{"formula": "180° DW on (110) in o-Hf₀.₇₅Zr₀.₂₅O₂ (Pca21)", "case": "with the tetragonal pattern reversed and the polar layers in register, cations ordered with one Zr in each 12-atom cell", "xc": "r²SCAN", "remark": "not checked against measurements", "domain-wall energy [mJ/m²]": 189.2, "collective domain-wall motion barrier (one step, O crossing the cation plane) [mJ/m²]": 50.8, "polarization change across the domain wall, with oxygen crossing the cation plane [μC cm⁻²]": 137.8}
{"formula": "90° head-to-tail DW on (011) in o-Hf₀.₅Zr₀.₅O₂ (Pca2_1)", "case": "a twin that exchanges b and c, by the operation (a,c,b), cations ordered in planes that alternate along a", "xc": "GGA-PBEsol", "remark": "not checked against measurements", "domain-wall energy [mJ/m²]": 268.1, "coherent domain-wall motion barrier per step, with O kept in its cation tetrahedron [mJ/m²]": 15.3, "cross-wall polarization change (O staying in its cation tetrahedron) [μC cm⁻²]": 77.2}
{"formula": "180° DW on (010) in o-Zr₀.₈₀₆Ti₀.₁₉₄O₂ (Pca21)", "case": "same tetragonal pattern on both sides, polar layers in registry, one random alloy configuration, 216-site supercell", "xc": "r²SCAN on r²SCAN+rVV10 geometries", "remark": "not checked against measurements; the walls aren't all flat", "domain-wall energy [mJ/m²]": 55}